Sn6SiO8 (#216); r2SCAN; largest electrons' part of the Pockels coefficient: 1.76 pm/V; refractive index: 2.24
SnBe2SiAs4 (#82); r2SCAN; largest longitudinal e: 0.13 C/m²; largest longitudinal d: 1.0 pC/N; largest shear d: 1.7 pC/N; size of hydrostatic d: 0.0 pC/N; largest longitudinal g: 9.2 mV m/N; largest thickness coupling k2: 0.1 %
silver zirconium phosphate (#167), free carriers (electrons); r²SCAN with spin–orbit coupling (remark: The electrons are so heavy that they may hop rather than move in bands, which the calculation assumes); Seebeck coefficient at 600 K (doping 1e+18 per cm³): -776 μV/K; Seebeck coefficient at 600 K (doping 1e+19 per cm³): -577 μV/K; Seebeck coefficient at 600 K (doping 1e+20 per cm³): -380 μV/K; Seebeck coefficient at 600 K (doping 1e+21 per cm³): -187 μV/K
hexagonal gallium monotelluride, hole transport; r²SCAN with spin–orbit coupling (remark: The undoped crystal's own electrons and holes change the coefficient by 10 μV/K or more up to 10¹⁸ per cm³ at 600 K and up to 10¹⁹ at 900 K, and the second set's often at heavier doping and lower temperature too. Those values hang on the gap, and on giving electrons and holes the same relaxation time. r2SCAN usually makes a gap too narrow. HSE06 gives these bands a gap of 0.78 eV); Seebeck coefficient at 300 K (doping 1e+18 per cm³): 354 μV/K; Seebeck coefficient at 300 K (doping 1e+19 per cm³): 172 μV/K; Seebeck coefficient at 300 K (doping 1e+20 per cm³): 56 μV/K